Calculated properties

formula & space group & system & theory & remark & result \\
\hline
Ag$_2$Cu$_3$NiSn$_2$ & #6 & -3% strain applied along the [010] axis & PET-OMat-S (machine-learned potential) & - & energy relative to the unstrained cell 3.459 meV/atom; uniaxial stress, positive in tension -2.244 GPa \\
Sr$_2$AlTaO$_6$ & #123 & biaxial ε$_∥$ = +1%, (001) plane & PBE & - & energy relative to the unstrained cell 2.646 meV/atom; mean in-plane stress, positive in tension 3.536 GPa \\
orthorhombic PtSi & Pnma & +1% biaxial strain in the (001) plane & SevenNet-0 (machine-learned potential) & - & energy relative to the unstrained cell 0.985 meV/atom; mean in-plane stress, positive in tension 0.976 GPa \\
C$_2$Si & #156 & biaxial ε$_∥$ = -1.2%, (0001) plane & CHGNet 0.3.0 (machine-learned potential) & - & energy relative to the unstrained cell 3.213 meV/atom; mean in-plane stress, positive in tension -5.064 GPa \\
PbSi$_2$CGe$_2$ & #156 & biaxial ε$_∥$ = -1.6%, (0001) plane & r2SCAN+rVV10 & doubtful & energy relative to the unstrained cell 5.725 meV/atom \\
Ga$_2$AlAs$_3$ & #44 & biaxial ε$_∥$ = +1.5%, (001) plane & PBE & - & energy relative to the unstrained cell 3.460 meV/atom; mean in-plane stress, positive in tension 1.522 GPa \\
2H-AgAlO$_2$ & - & biaxial ε$_∥$ = +1.5%, (0001) plane & PBEsol & - & energy relative to the unstrained cell 5.037 meV/atom; mean in-plane stress, positive in tension 5.107 GPa \\
ordered Cd$_{0.2}$Zn$_{0.8}$S & #160 & biaxial ε$_∥$ = -2.4%, (0001) plane & PET-OMAD-S (machine-learned potential) & - & energy relative to the unstrained cell 10.27 meV/atom; mean in-plane stress, positive in tension -3.467 GPa \\